Simulation summary

Crystal  Symmetry  System  Theory  Remark  Result
Ti5Ru3CoCu3  P4mm, No. 99  neutral vacancy on the ruthenium sublattice (site 2 of 3), calculated in a cell of 48 atoms  DFT (PBEsol)  -  density of states within about 0.4 eV of the Fermi energy 0.919 states/eV per atom; spin polarization near the Fermi level -4.76 %; total spin moment ms of the cell 1.52 μB; maximum local spin moment 0.880 μB
CaNi2Zn3  P6/mmm, No. 191  -  r2SCAN meta-GGA  -  density of states within about 0.4 eV of the Fermi energy 0.472 states/eV per atom
Hf2MnCo3  P63/mmc, No. 194  molybdenum dopant on a hafnium site, 1 out of 12  MS-B86bl  not the ground state; doubtful  density of states within about 0.4 eV of the Fermi energy 0.992 states/eV per atom; spin polarization near the Fermi level -10.54 %; total spin moment ms of the cell 19.02 μB; maximum local spin moment 2.219 μB
BaZnGe  Cmcm, No. 63  -  r2SCAN meta-GGA  -  density of states within about 0.4 eV of the Fermi energy 0.278 states/eV per atom
Y3ScIn4  P4/mmm, No. 123  neutral indium-on-yttrium antisite (8-fold site), calculated in a cell of 32 atoms  r2SCAN+SOC  -  density of states within about 0.4 eV of the Fermi energy 0.609 states/eV per atom
IrSn3Pb  Aem2, No. 39  -  DFT-LDA  -  density of states within about 0.4 eV of the Fermi energy 0.408 states/eV per atom
MgSc4PdCu2  R-3m  -  HSE06 hybrid DFT  -  density of states within about 0.4 eV of the Fermi energy 0.597 states/eV per atom
Y3PbC  Pm-3m, No. 221  -  r2SCAN+SOC  -  density of states within about 0.4 eV of the Fermi energy 0.426 states/eV per atom
SrZn2Al6  P4/mmm, No. 123  lanthanum dopant on a strontium site, 1 out of 4  HSE06 hybrid DFT  doubtful  density of states within about 0.4 eV of the Fermi energy 0.353 states/eV per atom
InGa2AlAs4  C2/m, No. 12  neutral indium-on-gallium antisite, calculated in a cell of 32 atoms  HSE06 hybrid DFT  -  density of states within about 0.4 eV of the Fermi energy 0.287 states/eV per atom
Mn3Fe3Co2Ni4  P4mm, No. 99  -  r2SCAN meta-GGA  -  density of states within about 0.4 eV of the Fermi energy 0.805 states/eV per atom; spin polarization near the Fermi level -20.39 %; maximum local spin moment 3.409 μB
IrRh  R-3m  Cu substituting for Ir, 1 in 16  HSE06 hybrid DFT  -  density of states within about 0.4 eV of the Fermi energy 0.774 states/eV per atom
Mg3ZrAu2  Pmc21  neutral Au-on-Mg antisite (next to 5 Au, 4 Mg and 4 Zr), 24-atom cell  HISS  -  density of states within about 0.4 eV of the Fermi energy 0.391 states/eV per atom
L12 TiIr3  Pm-3m  V substituting for Ti, 1 in 8  MS-PBEl  -  density of states within about 0.4 eV of the Fermi energy 0.669 states/eV per atom
W2N3  P63/mmc  B substituting for N (3-fold site), 1 in 24  r2SCAN meta-GGA  -  density of states within about 0.4 eV of the Fermi energy 0.206 states/eV per atom
AgNi5Se8  I-4m2  neutral Se-on-Ni antisite (4-fold site), 28-atom cell  DFT (PBEsol)  -  density of states within about 0.4 eV of the Fermi energy 0.567 states/eV per atom